Computed values

formula  symmetry  theory  minimum direct band gap (evGW0) [eV]
HgBeSe2  I-42d  evGW0 from r2SCAN  2.23